Relaxed structures from a DFT study of the ligand transfer F* + HBr → Br* + HF, which hands Br to a top Zr atom (originally bonded to 6 F) on β-ZrF4(100)

They can include metastable forms and reference structures, such as a clean host or a free molecule. Learned potentials proposed many of the starting structures, and made any amorphous part.

A slab (BrF127Zr32), relaxed in r2SCAN+rVV10 with the first 54 atoms held:
160
Lattice="12.5928 0 0 3.1541 12.1914 0 0 0 27.5" pbc="T T F"
F 8.293 0.229 6.013
F 3.203 1.425 6
F 3.574 6.325 6.014
F 11.076 7.521 6
F 10.513 4.226 6.604
F 6.764 6.041 6.618
F 5.794 10.322 6.604
F 14.638 12.137 6.618
F 1.495 4.386 6.896
F 9.369 10.482 6.896
F 5.878 0.895 7.079
F 13.751 6.991 7.079
F 4.005 3.724 7.285
F 11.879 9.819 7.285
Zr 4.113 1.719 7.613
Zr 2.83 5.574 7.57
Zr 11.987 7.815 7.613
Zr 10.704 11.67 7.57
F 10.845 2.102 8.087
F 6.126 8.197 8.087
F 8.74 5.354 8.188
F 4.021 11.45 8.188
F 11.486 5.972 8.32
F 6.767 12.068 8.32
F 4.787 5.819 8.4
F 12.66 11.915 8.4
Zr 11.532 0.152 8.48
Zr 10.416 4.125 8.471
Zr 6.812 6.248 8.48
Zr 5.697 10.221 8.471
F 7.436 0.999 9.049
F 2.662 2.151 9
F 2.717 7.094 9.049
F 10.536 8.247 9.001
F 0.376 1.393 9.327
F 5.309 2.244 9.284
F 8.855 3.015 9.265
F 12.305 3.808 9.312
F 6.688 4.335 9.289
F 8.249 7.488 9.327
F 13.182 8.34 9.285
F 4.135 9.111 9.265
F 7.586 9.904 9.312
F 14.561 10.431 9.289
F 2.225 4.56 9.396
F 10.1 10.656 9.396
F 10.72 0.757 10.428
Zr 7.088 2.545 10.386
Zr 1.327 2.974 10.4
F 10.132 5.055 10.414
F 6.001 6.853 10.428
Zr 2.369 8.641 10.386
Zr 9.201 9.069 10.4
F 5.413 11.15 10.414
F 6.208 0.953 11.436
F 1.831 1.192 11.449
F 14.082 7.05 11.44
F 9.705 7.288 11.447
F 8.64 1.645 11.491
F 3.089 3.341 11.501
F 8.03 4.055 11.461
F 13.39 4.643 11.539
F 3.921 7.741 11.491
F 10.964 9.436 11.498
F 3.31 10.152 11.459
F 8.671 10.739 11.538
F 12.281 2.461 11.565
F 5.624 3.476 11.557
F 7.562 8.556 11.565
F 13.496 9.572 11.555
Zr 9.382 5.391 12.343
Zr 4.662 11.486 12.344
F 12.213 0.098 12.365
Zr 10.607 1.465 12.367
F 10.291 3.488 12.389
F 7.492 6.193 12.365
Zr 5.888 7.56 12.367
F 5.572 9.583 12.388
F 5.087 5.687 12.747
F 12.963 11.783 12.748
F 11.387 5.683 12.775
F 6.668 11.78 12.773
F 2.687 5.173 13.135
F 10.562 11.272 13.13
F 4.606 1.789 13.151
Zr 4.302 3.818 13.178
Zr 13.401 5.987 13.157
F 12.48 7.883 13.157
Zr 12.176 9.914 13.175
Zr 8.683 12.085 13.153
F 1.507 0.659 13.967
F 6.911 1.266 13.954
F 9.303 1.793 13.983
F 13.085 4.036 14.034
F 8.617 4.339 14.023
F 9.383 6.757 13.963
F 2.192 7.357 13.958
F 4.584 7.886 13.983
F 8.365 10.137 14.031
F 3.898 10.431 14.019
F 11.805 1.857 14.084
F 2.674 2.841 14.069
F 6.221 3.658 14.07
F 7.087 7.953 14.082
F 10.545 8.941 14.059
F 14.095 9.749 14.068
F 4.869 0.186 15.088
Zr 0.972 2.307 15.14
Zr 7.818 2.725 15.12
F 4.168 4.63 15.108
F 12.745 6.275 15.096
Zr 8.85 8.407 15.134
Zr 3.099 8.818 15.12
F 12.041 10.725 15.103
F 9.579 3.195 16.127
F 4.858 9.287 16.124
F 0.222 0.659 16.241
F 8.219 0.954 16.204
F 2.599 1.471 16.241
F 6.047 2.202 16.189
F 8.116 6.76 16.237
F 3.502 7.045 16.209
F 10.484 7.573 16.232
F 13.925 8.296 16.195
F 1.871 3.903 16.258
F 9.745 10.001 16.254
F 12.155 3.036 16.475
F 7.356 4.223 16.52
F 7.437 9.13 16.467
F 15.226 10.329 16.502
Zr 4.49 1.119 17.039
Zr 3.336 5.137 17.05
Zr 12.366 7.218 17.046
Zr 11.212 11.237 17.045
F 11.444 5.363 17.137
F 6.736 11.453 17.116
F 5.393 5.713 17.205
F 13.267 11.826 17.183
F 4.106 3.208 17.334
F 11.981 9.309 17.333
F 14.079 6.061 17.433
F 9.36 12.161 17.424
Zr 7.304 5.737 17.909
Zr 5.997 9.625 17.945
Zr 15.168 11.818 17.913
Zr 10.714 3.522 17.952
F 9.215 5.117 18.238
F 4.503 11.232 18.196
F 11.673 1.538 18.445
F 6.961 7.652 18.44
F 9.236 2.518 18.628
F 4.522 8.623 18.626
F 4.28 1.121 18.902
F 3.457 5.207 18.918
F 12.166 7.232 18.91
F 11.317 11.311 18.913
F 11.63 4.043 19.512
F 6.793 4.946 19.531
F 6.9 10.158 19.507
Br 14.483 10.658 19.988
